DFT results

crystal	theory	result
H|Si1Ge1|Br at −1.5% strain with 5×10¹² electrons per cm²	r²SCAN	energy-gap Stark shift -82 meV; gate-stack CET 1.75 nm
F/Si2Ge1/H (strain ε = −1%, hole density p2D = 15×10¹² cm⁻²)	Quantum ESPRESSO (PBE, charged gate)	energy-gap Stark shift -85 meV; gate-stack CET 1.91 nm
CN–Si2–H film with an n-type carrier density of 15×10¹²/cm²	our DFT code (LDA, rigid bands)	energy-gap Stark shift 10 meV; gate bias voltage -2.38 V; gate-stack CET 1.73 nm
H/Si3/CH3 under 3% compressive strain at a hole density of 1.65×10¹³ cm⁻²	Quantum ESPRESSO (PBE, charged gate)	energy-gap Stark shift -26 meV
H|Ge3|H at +2.8% strain with 16×10¹² holes per cm²	Quantum ESPRESSO (PBE, charged gate)	energy-gap Stark shift -15 meV; gate bias voltage -1.30 V
H|Si1Ge1|CN at +2% strain with 20×10¹² electrons per cm²	VASP (PBE, rigid bands)	energy-gap Stark shift -53 meV; gate-stack CET 1.74 nm
CN|Si1Ge1Si2|F at +0.5% strain with 4×10¹² electrons per cm²	VASP (PBE, rigid bands)	energy-gap Stark shift 73 meV; gate bias voltage -2.97 V; gate-stack CET 1.95 nm
CN|Si1Ge2Si1|NC at −2% strain with 10.5×10¹² electrons per cm²	VASP (PBE, rigid bands)	energy-gap Stark shift -39 meV; gate bias voltage -2.12 V; gate-stack CET 1.82 nm
H|Ge1Si1|CH3 at −3% strain with 6×10¹² holes per cm²	our DFT code (LDA, rigid bands)	energy-gap Stark shift 53 meV
Cl|Ge3Si1|Cl with 10×10¹² electrons per cm²	our DFT code (LDA, charged gate)	energy-gap Stark shift 51 meV; gate bias voltage -0.255 V